We ran DFT (r2SCAN) on Ba7LaTa15TcO48 [P3] and found that its rigidity modulus is 41 GPa and its Young's modulus (Y) is 107 GPa.
When BaAl2Si2O8 [P4222] is calculated with DFT (PBEsol), the crystallographic density D_x is 2.87 g/cm³ and the energy relative to competing phases is 151 meV per atom. As measured, BaAl2Si2O8 (celsian, C2/c) has a density of 3.34 g/cm³.
When orthorhombic CsBa₃(CN₂)(N₃)F₄ [No. 18] is calculated with r²SCAN+rVV10, the net magnetic moment μ is 0.0 μB/atom.
We ran DFT (r2SCAN) on orthorhombic BiAlWO₆ [No. 33] and found that its average volume per atom is 12 Å³ per atom.
We ran DFT (r2SCAN) on pyrochlore Tl₂Rh₂O₇ and found that its crystallographic density D_x is 9.24 g/cm³, its energy relative to competing phases is -15 meV per atom, its cohesive energy of the solid is 4.08 eV/atom and its DOS at the Fermi level is 0.27 per eV per atom.
We ran DFT (r2SCAN) on the (211) surface of Nb3In [Pm-3n] and found that its work function is 4.0 eV.
We ran DFT (PBEsol) on hexagonal CsPt₄ [No. 194] and found that its average volume per atom is 30 Å³ per atom.
When cubic SnGe₄Si₃ [No. 215] is calculated with hybrid DFT (HSE06), the computed E_g (direct) is 0.79 eV, the computed E_g^SOC is 0.68 eV, the crystallographic density D_x is 4.45 g/cm³ and the energy relative to competing phases is 63 meV per atom.
We ran the study of adsorption in HSE06+D4 (starting from r²SCAN+rVV10's structures) on the (110) surface of ZnIn2SnN4 [Pmn21] and found that its energy of adsorption of oxygen from D4-corrected HSE06 is 2.31 eV.
When tetragonal Ba₄Bi₂O [No. 107] is calculated with r²SCAN+rVV10, the crystallographic density D_x is 6.28 g/cm³, the energy relative to competing phases is -60 meV per atom and the cohesive energy of the solid is 4.12 eV/atom.
When La2Lu3YMoSb2 [Amm2] is calculated with DFT (r2SCAN), the average volume per atom is 29 Å³ per atom.
We ran DFT (r2SCAN) on the (20-23) face of hexagonal HoScOs₄ [No. 186] and found that its surface energy is 2.5 J m-2.